Formula	Space group	System	Functional	Result
ZrPtS4	P2/m	-3% (100) biaxial strain, out-of-plane dimension fixed	GW (G0W0 from PBEsol)	calculated bandgap energy 0.9 eV
HgCoAlO4	Imma	-	PBE+U	net spin moment 0.0 μB/atom
ordered ZrSe1.5S0.5	-	2D slab	GFN1-xTB (tight binding)	orientationally averaged effective hole mass (harmonic average) 0.436 m_e
LaTiAsO6	P312	-	DFT (PBE)	ΔH_f -2.6 eV atom⁻¹
ordered PbS0.875Se0.125	Fmm2	-	hybrid DFT (HSE06)	calculated E_g^dir 1.605 eV
YScGa2N4	R-3m	-	PET-OMAD-S+D3(BJ) (machine-learned potential)	compression modulus 206 GPa
Mg5ZnO6	P31m	under biaxial strain of +2% in the (10-10) plane	HSE06@PBE	calculated bandgap energy 4.7 eV
Si3Ge2Sn	P3m1	+1% uniaxial strain along [0001]	CHGNet 0.3.0 (machine-learned potential)	strain energy E_s 0.251 meV atom⁻¹; axial stress under uniaxial loading (tensile positive) 0.409 GPa